First-principles data

r2SCAN+U and HSE06 predicts that Ce2NCl3 (#72) has a strongest infrared line of 343 cm-1, a strongest infrared line's intensity of 1680 km/mol, a total infrared intensity of 3904 km/mol and a highest polar longitudinal frequency of 555 cm-1. r²SCAN predicts that Ba3SrSi2 (Pmc21) has a strongest infrared line of 156 cm-1, a strongest infrared line's intensity of 1249 km/mol, a total infrared intensity of 4010 km/mol and a highest polar longitudinal frequency of 231 cm-1. r2SCAN+U and HSE06 gives SrCoRhO6 (#1) a strongest infrared line of 482 cm-1, a strongest infrared line's intensity of 3714 km/mol, a total infrared intensity of 9192 km/mol and a highest polar longitudinal frequency of 685 cm-1. r2SCAN+rVV10 and HSE06 gives MgMnGa4Se8 (#81) a strongest infrared line of 238 cm-1, a strongest infrared line's intensity of 671 km/mol, a total infrared intensity of 2935 km/mol and a highest polar longitudinal frequency of 317 cm-1.